Task: estimate the r2SCAN+rVV10 result for a free-standing (111) film of 5 cation layers cut from polar orthorhombic (Pca21) HfO2 (polar axis c, with 1 × (3 O replaced by 2 N) on each face per 45 Å² cell) (remark: not checked against measurements; the k-mesh can miss a band edge).
Answer: bulk-referenced electron affinity (positive polarization face) 1.95 eV and E_vac − E_CBM(bulk) at the negative polar face 2.71 eV